Calculations on interstitial Cu in α-quartz SiO2 in P3221 (charge 0, spin 1/2, about C2 symmetry, nucleus: Cu with 2 O at 2.15 to 2.16 Å and 1 Si at 2.33 Å, part of the defect and with the most spin) with DD-PBE0 on HSE06 geometries (remark: this charge is never the stable one) yield a site spin magnetisation (Voronoi-cell integration) of 0.351 electrons. With PBEsol on HSE06 geometries, we obtain for a vacancy of Al next to a vacancy of N in wurtzite AlN in P63mc (charge +3, spin 3/2, about Cs symmetry, nucleus: N with 3 Al at 1.88 to 1.90 Å, with the most spin, mean of 3 alike) (remark: a state with opposed spins is lower; the ground state is unsure) an a_iso(¹⁴N) of 6.50 MHz, a dipolar hyperfine coupling T of ¹⁴N (A∥ = A_iso + 2T) of 11.0 MHz, a ¹⁴N quadrupole coupling constant e²qQ/h of 5.07 MHz and a site spin magnetisation (Voronoi-cell integration) of 0.758 electrons. Calculations on a N–O defect pair (N_C–O_C) in 4H-silicon carbide in P63mc (4H polytype, charge +1, on the C site with 4 Si at 1.89 Å, atom: O with 3 Si at 1.79 to 1.83 Å, part of the defect) with PBEsol ΔSCF on r²SCAN geometries (remark: such values missed their lab check) yield an O 1s binding energy minus that of oxygen substituting for carbon in charge state +2 of -1.05 eV. With RPBE//r²SCAN+rVV10, we obtain for the reaction N(surface) + 3/2 Cl2(g) → 3 Cl(surface) + 1/2 N2(g) on rearranged, initially bare β-Si3N4(0001) with 1.3 N/nm² each replaced by 3 Cl (periodic surface cell, 1.50 nm² in area) (remark: not checked against measurements; a rebuilt layer, which a real surface needn't reach; its edge-sharing tetrahedra may be unusually reactive) an average ΔE of reaction over the coverage range from zero to the present coverage of -7.88 eV.